| Formula | System | Method | Remark | Cation-plane spacing d(7–8), numbered inwards from the face at the positive end of the polarisation [Å] | Cation-plane spacing d(8–9), numbered inwards from the face at the positive end of the polarisation [Å] | Cation-plane spacing d(9–10), numbered inwards from the face at the positive end of the polarisation [Å] |
|---|---|---|---|---|---|---|
| polar o-phase (Pca21) Hf0.5Zr0.5O2 (111) film with 10 layers of metal ions and vacuum on both sides | polar axis c, Hf and Zr in alternate planes, with 4 H2O taken up on each face and 1 × (H⁺ taken off on the positive face and H⁺ added on the negative face) per 45 Å² cell | r2SCAN+rVV10 | not checked against measurements | 2.949 | 2.947 | 2.940 |